Calculated properties

Formula & System & Method & Remark & Result \\
\hline
amorphous SiO2 with 4.1 OH per nm² & Cl atom (bonded to Si; accepting an H bond from O; one of 2 alike) of intact adsorbed SiCl2, coverage 0.69 per nm² & r²SCAN+rVV10 & one small patch, and a learned potential made the glass; the surface is metastable, as it has a lower form; at best metastable, as a reacted form is lower & bonded Cl–Si distance 2.16 angstrom; H···A contact length of the accepted hydrogen bond (D = O) 2.29 angstrom; perpendicular height above the outermost heavy atom of the adsorbate-free substrate 2.4 angstrom \\
bare non-crystalline InGaZnO$_4$ & Cl atom (bonded to Si, and to In of the surface) of intact adsorbed Si2Cl6, coverage 0.86 × 10¹⁴ cm⁻² & r²SCAN+rVV10 & one small patch, and a learned potential made the glass; at best metastable, as a reacted form is lower & bonded Cl–Si distance 2.15 angstrom; distance from adsorbate Cl to the bonded surface In atom 2.74 angstrom; perpendicular height above the outermost heavy atom of the adsorbate-free substrate 0.8 angstrom \\
bare β-Si3N4(10-10) & Cl atom (bonded to Si of the surface; one of 2 alike) of reacted HfCl4 (split into Cl2Hf (on N and Si) and 2 × Cl (on Si)), coverage 0.76 per nm² & r²SCAN+rVV10 & other products may be lower & distance from adsorbate Cl to the bonded surface Si atom 2.06 angstrom; perpendicular height above the outermost heavy atom of the adsorbate-free substrate 2.5 angstrom \\
Si(100)-(2×1):Cl with Cl–Si–Si–Cl dimers & surface Cl atom (bonded to Si; level with the adsorbate-free surface's top heavy atom; one of 2 alike) beside reacted GaEt3 (split into C4H10ClGa (with Cl from the slab, with no bond to the surface) and C2H5 (on Si)), coverage 0.85 × 10¹⁴ cm⁻² & r²SCAN+rVV10 & other products may be lower & bonded Cl–Si distance 2.06 angstrom \\
amorphous Al$_2$O$_3$ with a surface OH density of 7.2 nm⁻² & Cl atom (bonded to Si; one of 2 alike) of intact adsorbed SiHCl3, coverage 0.90 × 10¹⁴ cm⁻² & r²SCAN+rVV10 & one small patch, and a learned potential made the glass; the surface is metastable, as it has a lower form; at best metastable, as a reacted form is lower; a bond of the surface opens & bonded Cl–Si distance 2.08 angstrom; perpendicular height above the outermost heavy atom of the adsorbate-free substrate 1.1 angstrom \\
bare NiSi(010), in the setting Pnma, whose b is the shortest axis & Cl atom (bonded to Si of the surface) of reacted MoOCl4 (split into Cl3MoO (on Ni and Si) and Cl (on Si)), coverage 0.89 per nm² & r²SCAN+rVV10 & the thin slab distorts; the surface is metastable, as it has a lower form; other products may be lower & distance from adsorbate Cl to the bonded surface Si atom 2.08 angstrom; perpendicular height above the outermost heavy atom of the adsorbate-free substrate 2.0 angstrom \\
pristine ruthenium (0001) substrate & Cl atom (in Cl2Si; bonded to Si, and to Ru of the surface) of reacted SiHCl3 (split into Cl2Si (on Ru), H (on Ru) and Cl (on Ru)), coverage 0.99 × 10¹⁴ cm⁻² & r²SCAN+rVV10 & other products may be lower & bonded Cl–Si distance 2.21 angstrom; distance from adsorbate Cl to the bonded surface Ru atom 2.52 angstrom; perpendicular height above the outermost heavy atom of the adsorbate-free substrate 2.5 angstrom \\